Computed values

With r2SCAN+rVV10, we obtain for ordered Bi₂Se₁.₅S₁.₅ (Pmc2₁) (at 300 K) a frequency below which phonons contribute 50% of κ_L in 100 nm grains of 31 1/cm and a frequency below which phonons contribute 90% of κ_L in 100 nm grains of 94 1/cm. With r2SCAN+rVV10, we obtain for Ba₃S₆ScY (R3̄c) (at 600 K) a frequency below which phonons contribute 50% of κ_L in 100 nm grains of 50 1/cm and a frequency below which phonons contribute 90% of κ_L in 100 nm grains of 199 1/cm. Calculations on ErLiO₈W₂ (P2/c) (at 300 K) with r2SCAN meta-GGA yield a frequency below which phonons contribute 50% of κ_L in 100 nm grains of 70 1/cm and a frequency below which phonons contribute 90% of κ_L in 100 nm grains of 444 1/cm. With r2SCAN+rVV10, we obtain for O₁₂Se₂TlV₃ (P6₃) (at 600 K) a frequency below which phonons contribute 50% of κ_L in 100 nm grains of 121 1/cm and a frequency below which phonons contribute 90% of κ_L in 100 nm grains of 660 1/cm. With r2SCAN meta-GGA, we obtain for trizirconium tetranitride (Zr₃N₄) (R3̄m) (at 300 K) a frequency below which phonons contribute 50% of κ_L in 100 nm grains of 125 1/cm and a frequency below which phonons contribute 90% of κ_L in 100 nm grains of 410 1/cm. With r2SCAN+U, we obtain for β-iron(II) sulphate (at 300 K) a frequency below which phonons contribute 50% of κ_L in 100 nm grains of 76 1/cm and a frequency below which phonons contribute 90% of κ_L in 100 nm grains of 205 1/cm. With r2SCAN meta-GGA, we obtain for lithium yttrium double tungstate (LiYW₂O₈) (P2/c) (at 300 K) a frequency below which phonons contribute 50% of κ_L in 100 nm grains of 66 1/cm and a frequency below which phonons contribute 90% of κ_L in 100 nm grains of 418 1/cm. Calculations on beta-zirconium nitride bromide (at 600 K) with r2SCAN+rVV10 yield a frequency below which phonons contribute 50% of κ_L in 100 nm grains of 90 1/cm and a frequency below which phonons contribute 90% of κ_L in 100 nm grains of 214 1/cm. Calculations on GeO₆ScTa (P4₂nm) (at 600 K) with r2SCAN meta-GGA yield a frequency below which phonons contribute 50% of κ_L in 100 nm grains of 91 1/cm and a frequency below which phonons contribute 90% of κ_L in 100 nm grains of 310 1/cm. Calculations on Mg₄MnTe₅ (I4̄) (at 300 K) with r2SCAN+rVV10 yield a frequency below which phonons contribute 50% of κ_L in 100 nm grains of 45 1/cm and a frequency below which phonons contribute 90% of κ_L in 100 nm grains of 83 1/cm. Calculations on K2B2Se7 (C2/c) (at 600 K) with r2SCAN+rVV10 yield a frequency below which phonons contribute 50% of κ_L in 100 nm grains of 26 1/cm and a frequency below which phonons contribute 90% of κ_L in 100 nm grains of 99 1/cm. Calculations on KLiSi2O5 (P21) (at 600 K) with r2SCAN meta-GGA yield a frequency below which phonons contribute 50% of κ_L in 100 nm grains of 175 1/cm and a frequency below which phonons contribute 90% of κ_L in 100 nm grains of 681 1/cm. Calculations on Al₂S₁₄SiY₆ (P3) (at 600 K) with r2SCAN meta-GGA yield a frequency below which phonons contribute 50% of κ_L in 100 nm grains of 45 1/cm and a frequency below which phonons contribute 90% of κ_L in 100 nm grains of 106 1/cm. With r2SCAN+U, we obtain for FeO₆RuSr (P312) (at 300 K) a frequency below which phonons contribute 50% of κ_L in 100 nm grains of 85 1/cm and a frequency below which phonons contribute 90% of κ_L in 100 nm grains of 271 1/cm. With r2SCAN meta-GGA, we obtain for AsMgPSi (I2₁2₁2₁) (at 300 K) a frequency below which phonons contribute 50% of κ_L in 100 nm grains of 79 1/cm and a frequency below which phonons contribute 90% of κ_L in 100 nm grains of 195 1/cm. Calculations on ordered BaTe₀.₅Se₀.₃₇₅S₀.₁₂₅ (R3̄m) (at 600 K) with r2SCAN+rVV10 yield a frequency below which phonons contribute 50% of κ_L in 100 nm grains of 43 1/cm and a frequency below which phonons contribute 90% of κ_L in 100 nm grains of 82 1/cm. With r2SCAN+U, we obtain for Ni₂O₄Zn (I4₁/a) (at 300 K) a frequency below which phonons contribute 50% of κ_L in 100 nm grains of 104 1/cm and a frequency below which phonons contribute 90% of κ_L in 100 nm grains of 266 1/cm. With r2SCAN meta-GGA, we obtain for Gd₂O₅Pd₂ (P4₂/m) (at 300 K) a frequency below which phonons contribute 50% of κ_L in 100 nm grains of 70 1/cm and a frequency below which phonons contribute 90% of κ_L in 100 nm grains of 224 1/cm. With r2SCAN meta-GGA, we obtain for B₅Ba₂LiO₁₀ (P2₁/m) (at 300 K) a frequency below which phonons contribute 50% of κ_L in 100 nm grains of 65 1/cm and a frequency below which phonons contribute 90% of κ_L in 100 nm grains of 456 1/cm. With r2SCAN meta-GGA, we obtain for Li₁₄N₆O₃P₂ (P3̄) (at 300 K) a frequency below which phonons contribute 50% of κ_L in 100 nm grains of 121 1/cm and a frequency below which phonons contribute 90% of κ_L in 100 nm grains of 260 1/cm. With r2SCAN+rVV10, we obtain for BaSnS3 (Pnma) (at 600 K) a frequency below which phonons contribute 50% of κ_L in 100 nm grains of 49 1/cm and a frequency below which phonons contribute 90% of κ_L in 100 nm grains of 116 1/cm. Calculations on Sc2(SeO3)2(SeO4) (P21/c) (at 300 K) with r2SCAN meta-GGA yield a frequency below which phonons contribute 50% of κ_L in 100 nm grains of 52 1/cm and a frequency below which phonons contribute 90% of κ_L in 100 nm grains of 671 1/cm. With r2SCAN meta-GGA, we obtain for ilmenite-type zinc tin trioxide (at 600 K) a frequency below which phonons contribute 50% of κ_L in 100 nm grains of 75 1/cm and a frequency below which phonons contribute 90% of κ_L in 100 nm grains of 239 1/cm. With r2SCAN+U+rVV10, we obtain for nickelous sulfate (NiSO₄) (P2₁/m) (at 600 K) a frequency below which phonons contribute 50% of κ_L in 100 nm grains of 79 1/cm and a frequency below which phonons contribute 90% of κ_L in 100 nm grains of 245 1/cm. Calculations on Ni₂O₅S (C2/m) (at 300 K) with r2SCAN+U yield a frequency below which phonons contribute 50% of κ_L in 100 nm grains of 66 1/cm and a frequency below which phonons contribute 90% of κ_L in 100 nm grains of 321 1/cm. With r2SCAN meta-GGA, we obtain for MoNd₂O₁₀Se₂ (P1̄) (at 300 K) a frequency below which phonons contribute 50% of κ_L in 100 nm grains of 53 1/cm and a frequency below which phonons contribute 90% of κ_L in 100 nm grains of 166 1/cm. With r2SCAN meta-GGA, we obtain for Ba2ScAsO6 (Fm-3m) (at 300 K) a frequency below which phonons contribute 50% of κ_L in 100 nm grains of 96 1/cm and a frequency below which phonons contribute 90% of κ_L in 100 nm grains of 279 1/cm. Calculations on Na2LiGaAs2 (Cmce) (at 300 K) with r2SCAN meta-GGA yield a frequency below which phonons contribute 50% of κ_L in 100 nm grains of 59 1/cm and a frequency below which phonons contribute 90% of κ_L in 100 nm grains of 119 1/cm. Calculations on yttrium orthoborate (YBO₃) (P1̄) (at 600 K) with r2SCAN meta-GGA yield a frequency below which phonons contribute 50% of κ_L in 100 nm grains of 80 1/cm and a frequency below which phonons contribute 90% of κ_L in 100 nm grains of 266 1/cm. Calculations on BiGa₂Se₄ (P4/nnc) (at 300 K) with r2SCAN+rVV10 yield a frequency below which phonons contribute 50% of κ_L in 100 nm grains of 39 1/cm and a frequency below which phonons contribute 90% of κ_L in 100 nm grains of 153 1/cm. Calculations on BiInIrO₆ (P3̄1c) (at 300 K) with r2SCAN meta-GGA yield a frequency below which phonons contribute 50% of κ_L in 100 nm grains of 57 1/cm and a frequency below which phonons contribute 90% of κ_L in 100 nm grains of 299 1/cm. Calculations on BaMgSi (Pnma) (at 600 K) with r2SCAN meta-GGA yield a frequency below which phonons contribute 50% of κ_L in 100 nm grains of 47 1/cm and a frequency below which phonons contribute 90% of κ_L in 100 nm grains of 168 1/cm.